Simulation summary

crystal & system & functional & remark & infrared band strength per cell for out-of-plane polarisation [km/mol] \\
\hline
a-SiO$_2$ with 4.1 surface OH sites per nm² & band of the Si-O stretch of OH bonded to Si (the higher in wavenumber of 2 such; 2 modes per cell) at the reacting site after the step O-H* + SiMe3(NMe2) → O-SiMe2(NMe2)* + CH4, cell area 1.5 nm² & r²SCAN+rVV10 & not checked against measurements; one small patch, and a learned potential made the glass; noisy force constants; the product may have lower forms & 130 \\